First-principles data

- Th2Zn17-type Fe17Y2, neutral Y vacancy (VY), 38 atoms per supercell: r2SCAN meta-GGA density of states N(E) averaged over approximately EF ± 0.4 eV 0.632 states/eV per atom, electron spin polarization in an energy window around EF -55.93 %, total spin moment per cell 88.52 μB, maximum site-projected spin moment 2.998 μB
- CuPt3Ca2 (R-3m, #166), Co-on-Cu substitution (CoCu), 1 of 4 replaced: r2SCAN+rVV10 density of states N(E) averaged over approximately EF ± 0.4 eV 0.482 states/eV per atom, electron spin polarization in an energy window around EF -4.74 %, total spin moment per cell 2.172 μB, maximum site-projected spin moment 1.970 μB
- CdIr7 (Immm, #71): HSE06 hybrid DFT density of states N(E) averaged over approximately EF ± 0.4 eV 0.612 states/eV per atom
- MoTaS2Te2, W-on-Ta substitution (WTa) in a sheet, 1 of 6 replaced: rev-vdW-DF2 density of states N(E) averaged over approximately EF ± 0.4 eV 0.545 states/eV per atom
- B20 NiSi (P213), Hf substituting for Ni, 1 in 16: HSE06 hybrid DFT density of states N(E) averaged over approximately EF ± 0.4 eV 0.221 states/eV per atom
- scandium monotelluride (ScTe) (P4/nmm, #129), neutral Te vacancy (VTe), 32 atoms per supercell: DFT (PBEsol) density of states N(E) averaged over approximately EF ± 0.4 eV 0.694 states/eV per atom
- FeHf6Se2 (P31m, #157), I-on-Se substitution (ISe), 1 of 6 replaced: vdW-DF2 density of states N(E) averaged over approximately EF ± 0.4 eV 0.716 states/eV per atom
- Ga6Fe6Sc (C2/m, #12), Si-on-Ga substitution (SiGa) (site 2 of 3), 1 of 12 replaced: r2SCAN meta-GGA density of states N(E) averaged over approximately EF ± 0.4 eV 0.465 states/eV per atom, electron spin polarization in an energy window around EF 0.60 %, total spin moment per cell 26.62 μB, maximum site-projected spin moment 2.479 μB
- A15 Mo3Ge (Pm-3n), W substituting for Mo, 8.33% W: HSE06 hybrid DFT density of states N(E) averaged over approximately EF ± 0.4 eV 0.399 states/eV per atom
- AuPdZr4 (P4/mmm, #123): DFT (PBEsol) density of states N(E) averaged over approximately EF ± 0.4 eV 0.653 states/eV per atom, arithmetic mean of the Voigt and Reuss shear moduli 49.36 GPa, aggregate Young's modulus Y (VRH) 131.9 GPa, stiffness matrix element C11 206.2 GPa, stiffness matrix element C12 86.56 GPa, stiffness matrix element C13 117.8 GPa
- ZnPt7Ca2P3 (I-4m2, #119): DFT (PBEsol) density of states N(E) averaged over approximately EF ± 0.4 eV 0.324 states/eV per atom
- Zn2V3O8 (C2/m), neutral V-on-Zn antisite, 26-atom cell: DFT (PBEsol) (remark: doubtful: the moment doesn't fit the electron count, so bands are partly filled on this k-mesh) density of states N(E) averaged over approximately EF ± 0.4 eV 0.481 states/eV per atom, electron spin polarization in an energy window around EF 45.71 %, total spin moment per cell 4.898 μB, maximum site-projected spin moment 1.114 μB
- ZnCo2ScGe2 (P-3m1, #164), Ga-on-Zn substitution (GaZn), 1 of 6 replaced: N12 density of states N(E) averaged over approximately EF ± 0.4 eV 0.675 states/eV per atom
- V3C2Si (P63/mmc), As substituting for Si, 1 in 8: HSE06 hybrid DFT density of states N(E) averaged over approximately EF ± 0.4 eV 0.506 states/eV per atom
- Pb5Ba3 (Cmcm, #63): DFT (PBEsol) density of states N(E) averaged over approximately EF ± 0.4 eV 0.491 states/eV per atom
- CrHfAs (P31m, #157), Mo-on-Cr substitution (MoCr), 1 of 9 replaced: AM05 density of states N(E) averaged over approximately EF ± 0.4 eV 0.720 states/eV per atom